Calculated properties

We ran RPBE on AlIn₅N₆ (P31m, #157) and found that its computed lowest direct bandgap is 0.231 eV.